Computed values

Formula & Case & Theory & Remark & Cu 2p3/2 binding energy (referenced to the Fermi level, calibrated to one measured line) [eV] & Cu 2p3/2 chemical shift referenced to the substrate's own Cu 2p3/2 line [eV] & Initial-state Cu 2p3/2 chemical shift referenced to the substrate signal [eV] & Final-state component of the Cu 2p3/2 CLS (referenced to the substrate line) [eV] \\
\hline
bare Cu(111) & surface Cu atom (bonded to 9 Cu, and to N of the adsorbate; 0.3 Å above the adsorbate-free surface's top heavy atom; one of 2 alike) beside intact adsorbed Zr(NMe2)4, coverage 0.67 per nm² & r2SCAN ΔSCF on r2SCAN+rVV10 geometries & its lab check passed, but had no case like this & 932.60 & -0.21 & -0.10 & -0.11 \\